## Si8C5Ge3 [P-4], As substituting for C (site 4 of 4), 1 in 10
PBE results
remark: doubtful: it includes the strain energy of another functional's geometry
substitution energy: -0.62 eV